Computed values

[hybrid DFT (HSE06)] monoclinic GaAl₂N₃ (Cm, monoclinic): magnetic moment per atom = 0.00 μB/atom